Computed values

Cu(111) (clean surface), (1,3-cyclohexadiene)(methylcyclopentadienyl)iridium adsorbed, 0.88 nm² supercell, gas pressure 10 Pa
functional: transition-state theory on r2SCAN+rVV10
log₁₀ of the equilibrium fractional surface coverage of the undissociated molecule at 250 °C, reactions excluded: -5.2

Ru(0001) (clean surface), reaction Ru(acac)3 → C15H20O6Ru* + H* (by C-H scission; Ru(acac)3 = tris(acetylacetonato)ruthenium) at a full inhibitor layer of acetic acid (bound by AcOH → C2H3O2* + ½ H2; 7.6 per nm²), 1.57 nm² supercell, gas pressure 10 Pa
functional: transition-state theory on optB88-vdW//r2SCAN+rVV10
remark: not checked against measurements; a higher saddle may lie on the way; a product has no bond to the surface, and might desorb; the inhibitors move aside, over an unknown barrier; with estimated vibrations
log10 of the backward rate constant (s⁻¹) at 250 °C: 0.0

amorphous SiO2 with 4.1 OH per nm², reaction O-H* + HfCl4 → O-HfCl3* + HCl at a full inhibitor layer of (dimethylamino)dimethyl(octyl)silane (bound by SiMe2(nOct)(NMe2) + H* → SiC10H23* + C2H7N; 2.8 per nm²), less one molecule per cell,, 1.45 nm² cell
functional: rev-vdW-DF2//r2SCAN+rVV10
remark: not checked against measurements; an unconfirmed saddle; one patch of a glass that a learned potential made; the reference layer relaxed to a lower form; the slab has a lower form
E_TS relative to the separated reactants: 0.09 eV
reaction barrier from the adsorbed state: 0.83 eV
ΔE_TS, inhibited minus uninhibited surface, each at its best site: 0.56 eV

β-Si3N4(0001) with 6.0 OH and 6.0 NH per nm², carrying the product of O-H* + Ru(dmpd)2 → O-Ru(dmpd)* + Hdmpd, reaction Ru(dmpd)* + H2 → RuH* + Hdmpd, 1.50 nm² supercell, gas pressure 10 Pa
functional: transition-state theory on rev-vdW-DF2//r2SCAN+rVV10
remark: not checked against measurements; the precursor's own reaction is doubtful; the slab has a lower form
Arrhenius activation energy of the gaseous product's desorption step, 250 °C: 2.95 eV
log10 of the first-order rate constant for desorption of the gaseous product in s⁻¹ at 250 °C: -7.6

Pt(111) (clean surface), reaction Hf(NMe2)4 → C8H23HfN4* + H* (by C-H scission; Hf(NMe2)4 = tetrakis(dimethylamido)hafnium) at a full inhibitor layer of butanal (bound by butanal → C4H7O* + ½ H2; 5.4 per nm²), A = 1.67 nm² per cell
functional: rev-vdW-DF2//r2SCAN+rVV10
remark: not checked against measurements; an unconfirmed saddle; the inhibitors move aside, over an unknown barrier; the reference layer relaxed to a lower form
E_TS relative to the separated reactants: 1.41 eV
reaction barrier from the adsorbed state: 1.94 eV
ΔE_TS, inhibited minus uninhibited surface, each at its best site: 4.18 eV

Al₂O₃ (amorphous, bare surface), reaction [C6H6N]* + Ru(tmm)(CO)3 → [C6H6N]Ru(tmm)(CO)2* + CO (Ru(tmm)(CO)3 = tricarbonyl(trimethylenemethane)ruthenium) at a full inhibitor layer of aniline (bound by aniline → C6H6N* + H*; 2.7 per nm²), less one molecule per cell,, 1.11 nm² supercell, gas pressure 10 Pa
functional: transition-state theory on HSE06-D3(BJ)//r2SCAN+rVV10
remark: not checked against measurements; from a constrained structure, not a true saddle; one patch of a glass that a learned potential made; with estimated vibrations
log10 of the net turnover frequency in s⁻¹ at 150 °C, neglecting competing reactions: -19.8
log10 of the net turnover frequency in s⁻¹ at 250 °C, neglecting competing reactions: -15.9
log10 of the net turnover frequency in s⁻¹ at 350 °C, neglecting competing reactions: -13.2

4H-SiC(0001) slab with every top-layer silicon atom terminated by one OH group, bis(ethylbenzene)molybdenum adsorbed, 0.98 nm² supercell, gas pressure 10 Pa
functional: transition-state theory on HSE06-D3(BJ)//r2SCAN+rVV10
remark: not checked against measurements; an electron probably moves on adsorption; on the hexagonally stacked one of this polytype's two terraces
log₁₀ of the equilibrium fractional surface coverage of the undissociated molecule at 250 °C, reactions excluded: -5.9

amorphous WO₃ surface bearing 4.1 OH groups per square nanometer, a model of the native oxide on W metal, reaction [C4H9O3P]H* + Ru(EtCp)2 → [C4H9O3P]Ru(EtCp)* + EtCpH (Ru(EtCp)2 = bis(ethylcyclopentadienyl)ruthenium) at a full inhibitor layer of butylphosphonic acid (bound by BuPO3H2 + OH* → PC4H10O3* + H2O; 1.4 per nm²), A = 1.46 nm² per cell
functional: HSE06-D3(BJ)//r2SCAN+rVV10
remark: not checked against measurements; an electron may have moved between the precursor and the surface; its electronic state is in doubt; may be too low, as electrons probably enter the slab's coarsely sampled conduction band; one patch of a glass that a learned potential made
E_TS relative to the separated reactants: 1.97 eV
reaction barrier from the adsorbed state: 3.00 eV

TiN (100), bare, reaction [C8H17O3P]H* + Ru(EtCp)2 → [C8H17O3P]Ru(EtCp)* + EtCpH (Ru(EtCp)2 = bis(ethylcyclopentadienyl)ruthenium) at a full inhibitor layer of octylphosphonic acid (bound by OctPO3H2 → PC8H18O3* + ½ H2; 5.0 per nm²), A = 1.78 nm² per cell
functional: optB88-vdW//r2SCAN+rVV10
remark: not checked against measurements; from a constrained structure, not a true saddle; its electronic state is in doubt
reaction barrier from the adsorbed state: 8.31 eV

amorphous HfO₂ with 6.7 OH/nm², reaction [C6H5N]H* + Y(MeCp)3 → [C6H5N]Y(MeCp)2* + MeCpH (Y(MeCp)3 = tris(methylcyclopentadienyl)yttrium) at a full inhibitor layer of aniline (bound by aniline + OH* → C6H6N* + H2O; 4.2 per nm²), less one molecule per cell,, 1.19 nm² supercell, gas pressure 10 Pa
functional: transition-state theory on r2SCAN+rVV10
remark: not checked against measurements; an unconfirmed saddle; one patch of a glass that a learned potential made; the separated products may be too high; with estimated vibrations
log10 of the net turnover frequency in s⁻¹ at 150 °C, neglecting competing reactions: -18.7
log10 of the net turnover frequency in s⁻¹ at 250 °C, neglecting competing reactions: -15.8
log10 of the net turnover frequency in s⁻¹ at 350 °C, neglecting competing reactions: -13.8

bare c-TaN(100) (distorted), inhibitor layer of pyridine (bound by pyridine → C5H4N* + ½ H2), A = 1.54 nm² per cell
functional: optB88-vdW//r2SCAN+rVV10
remark: r2SCAN+rVV10 missed its lab check on layers' densities and losses; its electronic state is in doubt; r2SCAN+rVV10's magnetism here may be an artefact
saturation density of molecules, until sites are exhausted or further molecules bind over 1.5 eV more weakly than the first: 5.2 molecules per nm²

disordered RuO2 layer on Ru(0001), with 3.8 OH per nm² (a model of ruthenium's native oxide), reaction Ti(NMe2)4 → Ti(NMe2)3* + NMe2* (Ti(NMe2)4 = tetrakis(dimethylamido)titanium), 1.57 nm² cell
functional: RPBE//r2SCAN+rVV10
remark: r2SCAN+rVV10 missed its lab check on barriers; its electronic state is in doubt; one patch of a glass that a learned potential made; other bonds change too
E_TS relative to the separated reactants: 2.22 eV

Mo(110) (clean surface), reaction [C8H17O3P]H* + MoO2Cl2 → [C8H17O3P]MoOCl2(OH)* at a full inhibitor layer of octylphosphonic acid (bound by OctPO3H2 → PC8H18O3* + ½ H2; 5.9 per nm²), less one molecule per cell,, 1.54 nm² supercell, gas pressure 10 Pa
functional: transition-state theory on rev-vdW-DF2//r2SCAN+rVV10
remark: not checked against measurements; an unconfirmed saddle; other bonds change too; the product can fall back, so it assumes a further step that takes 1 s; the reference layer relaxed to a lower form; with estimated vibrations
log10 of the net turnover frequency in s⁻¹ at 250 °C, neglecting competing reactions: -12.8
log10 of the net turnover frequency in s⁻¹ at 400 °C, neglecting competing reactions: -13.2
log10 of the net turnover frequency in s⁻¹ at 550 °C, neglecting competing reactions: -13.3

Si0.5Ge0.5(100)-(2×1), with one H on each dimer atom, reaction Ge-H* + SiH3Cl → Ge-Cl* + SiH4, 1.22 nm² cell, gas at 10 Pa
functional: transition-state theory on ωB97M-V//r2SCAN+rVV10
remark: not checked against measurements; one random arrangement of the alloy
log10 of the first-order rate constant for desorption of the gaseous product in s⁻¹ at 250 °C: 12.9

bare W(110), reaction Hf(NMe2)4 → C8H23HfN4* + H* (by C-H scission; Hf(NMe2)4 = tetrakis(dimethylamido)hafnium) at a full inhibitor layer of tris(dimethylamino)(methyl)silane (bound by SiMe(NMe2)3 → SiC5H15N2* + C2H6N*; 1.3 per nm²), 1.48 nm² cell, gas at 10 Pa
functional: transition-state theory on r2SCAN+rVV10
remark: not checked against measurements; an unconfirmed saddle; the inhibitors move aside, over an unknown barrier; with estimated vibrations
activation energy for reaction out of the adsorbed state from the Arrhenius equation at 250 °C: 1.60 eV
log₁₀ of the Arrhenius prefactor for the surface reaction starting from the adsorbed state, in s⁻¹, at 250 °C: 8.5
common logarithm of the forward reaction rate coefficient (per second, from the adsorbed state) at 250 °C: -6.9
log10 of the fraction of impinging molecules that react at 250 °C: -18.1

amorphous MoO₃ with 4.1 × 10¹⁴ OH/cm² (model of Mo native oxide), reaction O-H* + Ru(EtCp)2 → O-Ru(EtCp)* + EtCpH (Ru(EtCp)2 = bis(ethylcyclopentadienyl)ruthenium) at a full inhibitor layer of butanethiol (bound by BuSH + OH* → C4H9S* + H2O; 4.1 per nm²), less one molecule per cell,, 1.46 nm² supercell, gas pressure 10 Pa
functional: transition-state theory on r2SCAN+rVV10
remark: not checked against measurements; a spectator ligand has slipped on or left its metal; from a constrained structure, not a true saddle; its electronic state is in doubt; one patch of a glass that a learned potential made; other bonds change too; with estimated vibrations
log10 of the backward rate constant (s⁻¹) at 250 °C: 9.8

a-Ta₂O₅ (4.7 OH nm⁻²) bearing Ru(chd)(CO)₂* from Ru(chd)(CO)₃ → Ru(chd)(CO)₂* + CO, reaction Ru(chd)(CO)2* + H2 → Ru(chd)(CO)2(H2) (which leaves the surface), A = 1.27 nm² per cell
functional: ωB97M-V//r2SCAN+rVV10
remark: not checked against measurements; one patch of a glass that a learned potential made; the precursor's own reaction is doubtful; the saddle may be that of another motion; the slab has a lower form
reaction barrier from the adsorbed state: 0.62 eV
E_TS relative to the separated reactants: 0.51 eV

Si(110):H with one Si–H bond per top-layer atom, reaction Si-H* + HfCp(NMe2)3 → Si-Hf(C5H5)(NMe2)2* + HNMe2 (HfCp(NMe2)3 = (cyclopentadienyl)tris(dimethylamido)hafnium), 1.25 nm² supercell, gas pressure 10 Pa
functional: transition-state theory on HSE06-D3(BJ)//r2SCAN+rVV10
remark: r2SCAN+rVV10 missed its lab check on sticking probabilities; a higher saddle may lie on the way
activation energy for reaction out of the adsorbed state from the Arrhenius equation at 250 °C: 0.64 eV
common logarithm of the forward reaction rate coefficient (per second, from the adsorbed state) at 250 °C: 6.2
log10 of the fraction of impinging molecules that react at 250 °C: -6.7

a-MoO₃ (4.1 OH/nm², model of Mo native oxide) vs. a-SiO₂ (4.1 OH/nm²), initial uptake of dicarbonyl(methylcyclopentadienyl)(nitrosyl)molybdenum with no inhibitor, precursor partial pressure 10 Pa
functional: transition-state theory on HSE06-D3(BJ)//r2SCAN+rVV10 (no better than guessing on published processes)
remark: r2SCAN+rVV10 missed its lab check on sticking probabilities; first steps on ideal surfaces, not a film's selectivity; one patch of a glass that a learned potential made; the slab has a lower form; this approach missed its lab check on selectivity; uptake on oxidised Mo is rough
orders of magnitude in uptake-rate ratio, oxidized Mo over SiO₂, at 150 °C: 8.1
orders of magnitude in uptake-rate ratio, oxidized Mo over SiO₂, at 250 °C: 6.2
orders of magnitude in uptake-rate ratio, oxidized Mo over SiO₂, at 350 °C: 5.0

wurtzite-type CoO(0001) surface with a bridging OH coverage of 5.7 nm⁻² (model of the native oxide of Co), reaction Si(nPr)(OMe)3 → Si(nPr)(OMe)2* + OMe* (Si(nPr)(OMe)3 = trimethoxy(propyl)silane), A = 1.40 nm² per cell
functional: optB88-vdW//r2SCAN+rVV10
remark: r2SCAN+rVV10 missed its lab check on barriers; a higher saddle may lie on the way; a lower path may exist; this method nearly closes the oxide's gap
E_TS relative to the separated reactants: -0.74 eV

Cu2O(100) with 5.6 bridging OH per nm² (a model of copper's native oxide), carrying the product of Ru(cymene)(chd) → C16H21Ru* + H* (by C-H scission, and then H2O leaves to the gas, taking the surface's OH with it), reaction Ru(cymene)(C6H7)* + H2 → RuH(C6H7)(cymene·H)*, A = 1.43 nm² per cell
functional: rev-vdW-DF2//r2SCAN+rVV10
remark: not checked against measurements; the precursor's own reaction is doubtful
ΔE_r for forming the adsorbed products from the non-interacting reactants: 1.03 eV

amorphous TiO2 with 4.1 OH per nm², carrying the product of O-H* + MoO2Br2 → O-MoO2Br* + HBr, reaction MoO2Br* + H2 → MoHO2* + HBr, 1.46 nm² cell, gas at 10 Pa
functional: transition-state theory on optB88-vdW//r2SCAN+rVV10
remark: not checked against measurements; one patch of a glass that a learned potential made; the precursor's own reaction is doubtful
log10 of the net turnover frequency in s⁻¹ at 150 °C, neglecting competing reactions: -11.6
log10 of the net turnover frequency in s⁻¹ at 250 °C, neglecting competing reactions: -9.0
log10 of the net turnover frequency in s⁻¹ at 350 °C, neglecting competing reactions: -7.2
log10 of the net turnover frequency in s⁻¹ at 450 °C, neglecting competing reactions: -5.9

Co(0001) (clean surface), reaction Ru(tmm)(CO)3 → C7H5O3Ru* + H* (by C-H scission; Ru(tmm)(CO)3 = tricarbonyl(trimethylenemethane)ruthenium) at a full inhibitor layer of butylphosphonic acid (bound by BuPO3H2 → PC4H10O3* + ½ H2; 5.4 per nm²), less one molecule per cell,, 1.47 nm² supercell, gas pressure 10 Pa
functional: transition-state theory on rev-vdW-DF2//r2SCAN+rVV10
remark: not checked against measurements; an unconfirmed saddle; assumes that the H is carried off; the inhibitors move aside, over an unknown barrier; the top may be a constrained point on the way into the layer; with estimated vibrations
log10 of the net turnover frequency in s⁻¹ at 150 °C, neglecting competing reactions: -24.5
log10 of the net turnover frequency in s⁻¹ at 250 °C, neglecting competing reactions: -20.1
log10 of the net turnover frequency in s⁻¹ at 350 °C, neglecting competing reactions: -17.1

Si(110) surface with a single H on each top-layer Si atom versus an amorphous SiO₂ surface with 4.1 OH per nm², initial uptake of Ge2H6 with no inhibitor, precursor partial pressure 10 Pa
functional: transition-state theory on HSE06-D3(BJ)//r2SCAN+rVV10 (no better than guessing on published processes)
remark: r2SCAN+rVV10 missed its lab check on sticking probabilities; first steps on ideal surfaces, not a film's selectivity; one patch of a glass that a learned potential made; the slab has a lower form; this approach missed its lab check on selectivity; uptake on H-terminated Si(110) is rough
log10(rate on H-terminated Si(110) / rate on SiO₂) at 500 °C: -5.0
log10(rate on H-terminated Si(110) / rate on SiO₂) at 600 °C: -4.3